Simulation summary

LAK ΔSCF on r2SCAN geometries predicts that the nearest metal to an H on metal at an O vacancy holding two H (charge +2) in glassy InGaZnO<sub>4</sub> (remark: not checked against measurements; a learned potential made the glass; without the cell's charged background, about 0.2 eV higher per unit of positive charge; some sites include a lasting rearrangement of the glass) has a Ga 2p core-level shift (CLS) averaged over 6 Ga sites and referenced to the mean Ga binding energy in the defect-free film of 0.36 eV, a ΔE<sub>B</sub>(Ga 2p) relative to the Ga average in the defect-free film (minimum of 6 Ga sites) of 0.13 eV, a Ga 2p binding energy minus its mean over Ga atoms in the defect-free film, highest of 6 sites where the atom in question is Ga of 0.67 eV, a Zn 2p core-level shift (CLS) averaged over 5 Zn sites and referenced to the mean Zn binding energy in the defect-free film of 0.57 eV, a ΔE<sub>B</sub>(Zn 2p) relative to the Zn average in the defect-free film (minimum of 5 Zn sites) of 0.16 eV and a Zn 2p binding energy minus its mean over Zn atoms in the defect-free film, highest of 5 sites where the atom in question is Zn of 1.32 eV.